According to r²SCAN, an O atom (bonded to 1 In, 1 Ga and 1 Zn; 2.71 Å from the defect) at an O vacancy (charge 0; the missing O was bonded to 1 In, 1 Ga and 1 Zn; nearest metals Zn at 1.6 Å, Ga at 1.8 Å, In at 2.5 Å, Zn at 2.6 Å and In at 3.1 Å) in amorphous InGaZnO4 of low density (5.24 g/cm³) (remark: such values missed their lab check; a learned potential made the glass) has a ¹⁷O quadrupolar coupling constant C_Q of 4.70 MHz and an asymmetry parameter η of the electric field gradient tensor of 0.60. At the r2SCAN + Boltzmann transport level, Cl/θ-CuAl2(110) (Al termination, 1 adatom/cell) (cut with its top layer 1.35 Å above the next (Al) layer, termination variant 1, 163 Å² surface cell) (remark: this method missed its lab check on pure metals) shows a 1 - p (0 for a specular surface) of 0.482, a direction-averaged (ρ − ρ_bulk)·d per surface of a thick film of 6.32 μΩ cm nm, a thickness-normalised excess resistivity Δρ·d for one surface of a thick film, current in the [001] direction of 5.38 μΩ cm nm, a thickness-normalised excess resistivity Δρ·d for one surface of a thick film, current in the [1-10] direction of 7.26 μΩ cm nm, a σd (diffuse scattering, per defect) of 15.7 Å² and a ρt (defective) − ρt (clean), scaled to an areal defect density of 1 nm⁻² of 2.05 μΩ cm nm. At the r2SCAN+rVV10 level, a Cl atom (in ClMoO2; bonded to Mo) of the adsorbed product of the step MoO2Cl2 → MoO2Cl* + Cl* on bare Rh(111) (coverage 1.01 per nm²) (remark: the product may have lower forms) shows a Cl–Mo bond length of 2.26 Å and a height relative to the topmost heavy atom of the surface before adsorption of 3.7 Å. According to r²SCAN, the Ni interstitial (Ni_i) in hexagonal GaN (total magnetic moment 2 μB for q = +2 and 1 μB for q = +1) (remark: one vibration describes it poorly; such values missed their lab check) has an electron–phonon coupling strength (Huang–Rhys factor) in charge state +2, from the geometry of charge state +1 of 46, an accepting-mode phonon energy ħΩ for charge state +2, along the +2/+1 configuration coordinate of 20 meV, an electron–phonon coupling strength (Huang–Rhys factor) in charge state +1, from the geometry of charge state +2 of 45, an accepting-mode phonon energy ħΩ for charge state +1, along the +2/+1 configuration coordinate of 18 meV and a free-to-bound emission linewidth at 0 K (electron capture in charge state +2) of 0.31 eV. According to RPBE//rev-vdW-DF2, AlBr adsorbed on the Al-terminated Al3Ta(110) surface (remark: the same calculation in rev-vdW-DF2 missed its lab check on binding energies; the surface itself rearranges; some starts fell apart, so it may be short-lived) has an adsorption free energy in the harmonic approximation at 200 °C and 10 Pa of 0.08 eV, an adsorption free energy in the harmonic approximation at 300 °C and 10 Pa of 0.32 eV and an adsorption free energy in the harmonic approximation at 400 °C and 10 Pa of 0.56 eV. According to r²SCAN, the 12 O atoms (those within 4 Å of the defect) at an O vacancy (charge +2; the missing O was bonded to 4 In; nearest metals In at 2.1 Å, In at 2.2 Å, In at 2.4 Å, In at 2.8 Å and Zn at 3.0 Å) in a-In-Zn-O (cation ratio In:Zn = 1:2) (remark: not checked against measurements; a learned potential made the glass; includes a lasting rearrangement of the glass; without the cell's charged background, about 0.2 eV higher per unit of positive charge) has a mean O 1s ΔBE (initial state, same atoms, defective minus defect-free) of 0.17 eV. At the ωB97M-V//r2SCAN+rVV10 level, the reaction [C4H10O3P]H* + HfCl4 → [C4H10O3P]HfCl3* + HCl at a full inhibitor layer of butylphosphonic acid (bound by BuPO3H2 + OH* → PC4H10O3* + H2O; 4.5 per nm²), less one molecule per cell, on hydroxylated m-ZrO2(-111) with 4.5 bridging OH/nm² (1.33 nm² surface unit cell) (remark: not checked against measurements; a chelated product may be lower; the reference layer relaxed to a lower form) shows a reaction energy from the separated reactants to the separated products of -1.07 eV. At the rev-vdW-DF2 level, the reaction SiClI3* → SiI3* + Cl* on Ni-terminated δ-Ni2Si(100) (axes b < a < c) (remark: this method missed its lab check; DFT didn't follow the whole path) shows a reaction barrier measured from the adsorbed reactant of 0.12 eV and a transition-state energy referenced to the vapour-phase reactant of -1.78 eV. According to ωB97M-V/SMD//B3LYP-D4, the aqueous cleavage of the Si-O bond of Si(OH)3-OGe(OH)3 (a cluster model of SiGe's oxide) by water (helped by H3PO4) (extra explicit waters: 3, etchant: 1 M, mechanism: associative) (remark: this method missed its lab check; the change with temperature is unreliable) has a Δ‡G at 80 °C (greatest increase from the reactants or any preceding local minimum) of 88.3 kJ/mol, a log10 of the reaction rate per bond in 1/s from the Eyring equation at 80 °C with 1 M etchant of -0.2, a Δ‡G at 160 °C (greatest increase from the reactants or any preceding local minimum) of 108.0 kJ/mol and a log10 of the reaction rate per bond in 1/s from the Eyring equation at 160 °C with 1 M etchant of -0.1. At the r²SCAN level, an O atom (neighbours Ga at 1.90 Å (which has 3 O), Zn at 1.98 Å (4 O), Zn at 2.08 Å (4 O), Zn at 2.09 Å (4 O); 3.1 Å from the defect) at an O vacancy (charge +1; the missing O was bonded to 2 Ga and 2 Zn; nearest metals Ga at 1.8 Å, Ga at 1.8 Å, Zn at 2.3 Å, Zn at 2.4 Å and Zn at 3.5 Å) in a-Ga-Zn-O (cation ratio Ga:Zn = 1:1) (remark: not checked against measurements; a learned potential made the glass; this form is never the stable one in HSE06) shows a ¹⁷O a_iso of -59.5 MHz, a smallest-magnitude principal component of the oxygen-17 hyperfine interaction of -49.4 MHz, an intermediate-magnitude principal value of the ¹⁷O hyperfine tensor of -49.7 MHz and a largest-magnitude principal component of the oxygen-17 hyperfine interaction of -79.3 MHz. According to r²SCAN, F on Zr's site in ZrSi2 (Cmcm) (remark: a host atom left its site as it relaxed) has a defect relaxation volume (216-site supercell) of -1.6 Å³, a minimum interatomic distance between the defect atom and Si of 1.66 Å, a Δr(F), displacement of the defect atom from the site centre of 0.11 Å and a Bader charge of the F defect atom of -0.97 e. At the scalar-relativistic r2SCAN level, an isolated pair of neutral Cr and Ge atoms (lowest electronic state found) shows a HOMO eigenvalue at an interatomic distance of 1.2 Å of -3.80 eV, a HOMO eigenvalue at an interatomic distance of 1.3 Å of -4.04 eV, a HOMO eigenvalue at an interatomic distance of 1.4 Å of -4.26 eV, a HOMO eigenvalue at an interatomic distance of 1.5 Å of -4.46 eV, a HOMO eigenvalue at an interatomic distance of 1.6 Å of -4.64 eV and a HOMO eigenvalue at an interatomic distance of 1.8 Å of -4.78 eV. According to HSE06-D3(BJ)//r2SCAN+rVV10, the reaction SnCl2(g) → SnCl2* (addition to dangling bonds; the Sn atom bridges the two sites) at the two atoms of one dimer (bare Ge and bare Ge) on clean (001) surface of silicon with 2×1 periodicity (surface cell area 2.36 nm²) (remark: not checked against measurements) has an energy change on going from the separated reactants to the product of -1.19 eV. At the r2SCAN+rVV10 level, one Sn atom on free-standing monolayer 1H-MoS2 with O in place of both S atoms of one column (where it lands) (remark: this method missed its lab check) shows an atom-to-midplane distance of the sheet of 3.36 Å. According to r2SCAN+rVV10//rev-vdW-DF2, the dissociation of adsorbed Mo(NH3)Cl4 into adsorbed Mo(NH3)Cl3 and Cl on Mo/N-terminated β-Mo2N(001) (remark: this method puts whole depositions too far uphill; may include the slab's own magnetism) has a reaction energy with each species adsorbed separately of 0.11 eV. At the HSE06-D3(BJ)//r2SCAN+rVV10 level, a neutral Sb atom on Ge's site in H-covered Ge(001)-2×1 (1.28 nm² cell) (remark: r2SCAN+rVV10 missed its lab check) shows an energy of the atom in the outermost layer relative to the ninth layer of 0.16 eV, a segregation energy from layer 9 to layer 2, negative if favorable of -0.14 eV, a ΔE(9→3) between dimer rows, negative when favorable of -0.15 eV, a segregation energy to the 3rd atomic layer from the 9th, under a dimer row (negative = energetically favored) of -0.08 eV, an E_seg(9→4), inter-row site, negative = favourable of -0.16 eV and a segregation energy to the 4th atomic layer from the 9th, under a dimer row (negative = energetically favored) of -0.02 eV. According to DD-r2SCAN, an oxygen divacancy (V_O–V_O) in hafnon (HfSiO4) (lowest-energy configuration for each charge state) (remark: not checked against measurements) has a (2+/+) defect level above the top of the valence band of 4.07 eV, a pressure coefficient of ε(+2/+1) − EV of -19 meV/GPa and a ∂(E_CBM − ε(+2/+1))/∂P of 43 meV/GPa. At the DD-r2SCAN level, S replacing O (S_O) in MgO (magnesium oxide) (Fm-3m) (total magnetic moment 1 μB for q = +1 and 0 μB for q = 0) (remark: from an extrapolated curve; such barriers missed their lab check, and real ones can be far lower) shows a hole capture barrier Eb (classical, CCD, initial charge state q = 0) of 0.06 eV. According to r²SCAN, h-BN-like bulk Al0.67Sc0.33N (layers kept flat) with 12.5% of the cations replaced by Be and 4.17% of the N atoms removed for charge compensation (fully relaxed, single Al26Sc16Be6N46 SQS) (remark: not checked against measurements) has a total energy difference with respect to the wurtzite phase of 112.8 meV per formula unit. According to LAK + Boltzmann transport with a constant mean free path, LiCu2P2 (lithium copper phosphide) (I4/mmm) (relaxed using the r2SCAN functional) (remark: not checked against measurements) has a transverse Lorentz-force magnetoresistance Δρ/ρ (mean over three axes, B × MFP = 100 T nm) of 0.23 %, a transverse Lorentz-force magnetoresistance Δρ/ρ (mean over three axes, B × MFP = 1000 T nm) of 9.2 %, an ordinary (orbital) longitudinal magnetoresistance averaged over three axes at a field–mean-free-path product of 100 T nm of 0.14 % and an ordinary (orbital) longitudinal magnetoresistance averaged over three axes at a field–mean-free-path product of 1000 T nm of 7.3 %. At the r²SCAN level, the 13 O atoms (those within 4 Å of the defect) at interstitial H (charge -1; as H on metal; nearest metals In at 1.8 Å, In at 1.9 Å, Zn at 2.2 Å, Zn at 2.9 Å and Zn at 3.2 Å) in amorphous indium gallium zinc oxide with an atomic ratio of In:Ga:Zn = 1:1:2 (remark: not checked against measurements; a learned potential made the glass; usually not the lowest form at this charge; includes a lasting rearrangement of the glass; without the cell's charged background, about 0.2 eV higher per unit of positive charge) shows a mean O 1s ΔBE (initial state, same atoms, defective minus defect-free) of -0.03 eV. According to rev-vdW-DF2, Rh(CH3CH(CH2)CH3)/RhAl(110) (Al/Rh termination) has a q_ads (Bader) of -0.75 e, a work function shift on adsorption at 1 adsorbate per 1.01 nm² of -0.76 eV and a highest harmonic wavenumber of the adsorbate of 3067 cm⁻¹. According to r²SCAN, an O atom (neighbours Zn at 1.98 Å (which has 3 O), Zn at 1.98 Å (4 O), Zn at 2.00 Å (4 O), In at 2.13 Å (6 O); 3.24 Å from the defect) at interstitial H (charge -1; as H on metal; nearest metals Zn at 1.6 Å, Zn at 1.7 Å, Zn at 2.6 Å, Zn at 2.6 Å and Zn at 2.8 Å) in a-In-Zn-O (cation ratio In:Zn = 1:3) (remark: such values missed their lab check; a learned potential made the glass; usually not the lowest form at this charge; includes a lasting rearrangement of the glass) has a ¹⁷O quadrupolar coupling constant C_Q of -1.43 MHz and an asymmetry parameter η of the electric field gradient tensor of 0.75. According to HSE06 on r2SCAN geometries, an In atom (neighbours O at 2.09, 2.19, 2.21, 2.28, 2.29 and 2.30 Å; nearest metal In at 3.22 Å; 4.86 Å from the defect) at an O vacancy (charge +1; the missing O was bonded to 4 In; nearest metals In at 2.1 Å, In at 2.3 Å, In at 2.4 Å, In at 2.4 Å and Zn at 3.3 Å) in a-In-Zn-O (cation ratio In:Zn = 1:1) (remark: not checked against measurements; a learned potential made the glass; it may ionize in a larger cell; this method's Ga and In couplings were 30 to 70% too small in two measured radicals; the isotropic part lacks core polarization; this form is never the stable one in HSE06) has an a_iso(¹¹⁵In) of 147 MHz, a smallest-magnitude eigenvalue of the In-115 hyperfine matrix of 144 MHz, an intermediate-magnitude principal value of the ¹¹⁵In hyperfine tensor of 145 MHz and a largest-magnitude principal value of the ¹¹⁵In hyperfine tensor of 152 MHz.